* Mo2GaC MAX phase [P63/mmc], -2.4% biaxial strain in the (11-20) plane: PET-OMat-S (machine-learned potential) strain energy per atom 15.88 meV/atom, average in-plane stress (tensile positive) -7.908 GPa
* ordered In0.5Al0.5P0.5Sb0.5 [R3m], (0001) plane strained biaxially by +2.4%, remaining dimensions unchanged: PET-OMat-S (machine-learned potential) strain energy per atom 10.15 meV/atom, average in-plane stress (tensile positive) 2.330 GPa
* HfO2 [C2/m], -1.6% biaxial strain in the (100) plane: r2SCAN strain energy per atom 6.947 meV/atom, average in-plane stress (tensile positive) -4.725 GPa
* Pt3Pb2TeS [R3m], -1.5% uniaxial strain along [0001]: PET-OMAD-S (machine-learned potential) (remark: doubtful: it relaxed to a cell whose proportions differ from the given one's by over 8%) strain energy per atom 0.598 meV/atom, σ_uniaxial (tensile > 0) -0.571 GPa
* Ga3InAl2As6 [P31m], +1.6% (0001) biaxial strain: GFN1-xTB (tight binding) strain energy per atom 4.515 meV/atom, average in-plane stress (tensile positive) 1.815 GPa
* molybdenum(IV) telluride, 2D slab, +1.5% in-plane uniaxial strain perpendicular to the shortest lattice vector: PET-OMAD-S (machine-learned potential) strain energy per atom 2.064 meV/atom, in-plane uniaxial stress (+ tensile, − compressive) 1.213 N/m
* ordered BaTi0.5Zr0.5O3 [P4/mmm], ε = +2% along [100], all other strain components zero: PET-OMAD-S (machine-learned potential) strain energy per atom 4.840 meV/atom, σ_uniaxial (tensile > 0) 5.604 GPa
* Te11Se [C2], +1% (001) biaxial strain: PBEsol (remark: doubtful) strain energy per atom 1.199 meV/atom
* InSc6YN8 [C2/m], uniaxially strained by +1.6% along [001]: SevenNet-0 (machine-learned potential) strain energy per atom 2.045 meV/atom, σ_uniaxial (tensile > 0) 3.321 GPa
* Zr2HfCo6Si6 [C2/m], uniaxially strained by -0.75% along [100]: PET-OMat-S (machine-learned potential) strain energy per atom 0.600 meV/atom, σ_uniaxial (tensile > 0) -1.914 GPa
* Ni3Pt2Co3 [P-4m2], -0.8% (001) biaxial strain: rSCAN (remark: doubtful) strain energy per atom 1.496 meV/atom, average in-plane stress (tensile positive) -2.280 GPa
* Sc2YLaO6 [Cm], uniaxially strained by +2.25% along [100]: r2SCAN strain energy per atom 2.238 meV/atom, σ_uniaxial (tensile > 0) 2.599 GPa
* InGaAsSb [Pmm2], -2.4% uniaxial strain along [100]: LDA strain energy per atom 4.123 meV/atom, σ_uniaxial (tensile > 0) -1.998 GPa
* rock-salt LiCl [Fm-3m], +2.4% biaxial strain in the (110) plane: PBEsol strain energy per atom 3.842 meV/atom, average in-plane stress (tensile positive) 1.685 GPa
* ε-silver vanadium oxide, uniaxially strained by +1.5% along [001]: PBE strain energy per atom 0.337 meV/atom, σ_uniaxial (tensile > 0) 0.733 GPa
* C14 Ni3W2Si, uniaxially strained by -0.5% along [0001]: SevenNet-l3i5 (machine-learned potential) strain energy per atom 0.275 meV/atom, σ_uniaxial (tensile > 0) -1.455 GPa
* SnTiBa2O6 [P4/mmm], (100) plane strained biaxially by +2%, remaining dimensions unchanged: PBEsol strain energy per atom 12.47 meV/atom, average in-plane stress (tensile positive) 7.142 GPa
* ordered Si0.5Ge0.5 [Imm2], uniaxially strained by -1.6% along [100]: PBEsol strain energy per atom 2.629 meV/atom, σ_uniaxial (tensile > 0) -2.420 GPa
* CdSbS2Br [C2/m], -1.5% uniaxial strain along [100]: r2SCAN strain energy per atom 0.760 meV/atom, σ_uniaxial (tensile > 0) -0.644 GPa
* Ag3Sb [Pmm2], +1% biaxial strain in the (001) plane: PBEsol (remark: doubtful) strain energy per atom 1.404 meV/atom
* FeNi [R-3m], +0.8% (0001) biaxial strain: EAM (force field) strain energy per atom 1.582 meV/atom, average in-plane stress (tensile positive) 2.890 GPa
* Mg2Zn3O5 [Cm], -2.4% biaxial strain in the (001) plane: rigid-ion Morse (force field) strain energy per atom 5.140 meV/atom, average in-plane stress (tensile positive) -2.954 GPa
* ordered ZnS0.5Se0.5 [P3m1], ε = +3% along [11-20], all other strain components zero: PET-OMat-S (machine-learned potential) strain energy per atom 6.182 meV/atom, σ_uniaxial (tensile > 0) 2.916 GPa
* sodium hydride [Fm-3m], -1.5% (001) biaxial strain: PBE strain energy per atom 1.299 meV/atom, average in-plane stress (tensile positive) -1.049 GPa
* MoW2S5Se [Cm], uniaxially strained by -2% along [010]: PET-MAD-S 1.6+D3(BJ) (machine-learned potential) strain energy per atom 5.108 meV/atom, σ_uniaxial (tensile > 0) -4.585 GPa
* wurtzite aluminium nitride [P6_3mc], +0.75% (0001) biaxial strain: r²SCAN+D3(BJ) strain energy per atom 1.721 meV/atom, average in-plane stress (tensile positive) 3.562 GPa
* WMoSe3Te, sheet, -1.5% uniaxial strain along a shortest lattice vector: PBE strain energy per atom 2.491 meV/atom, in-plane uniaxial stress (+ tensile, − compressive) -1.637 N/m
* ferric antimonate [F222], (100) plane strained biaxially by +2.4%, remaining dimensions unchanged: r2SCAN strain energy per atom 16.26 meV/atom, average in-plane stress (tensile positive) 8.333 GPa
* InCuTb [P-62m], -0.75% (0001) biaxial strain: PET-OMat-S (machine-learned potential) strain energy per atom 0.819 meV/atom, average in-plane stress (tensile positive) -0.810 GPa
* ordered Si0.5Ge0.125Sn0.375 [R3m], (0001) plane strained biaxially by +1.6%, remaining dimensions unchanged: GFN1-xTB (tight binding) strain energy per atom 4.689 meV/atom, average in-plane stress (tensile positive) 1.658 GPa
* ordered Mg0.5Cd0.5Si0.5Ge0.5O3 [R3], +0.75% (0001) biaxial strain: PBE strain energy per atom 1.421 meV/atom, average in-plane stress (tensile positive) 3.217 GPa
* theta-aluminium oxide [C2/m], -3% (001) biaxial strain: PBEsol (remark: doubtful) strain energy per atom 19.38 meV/atom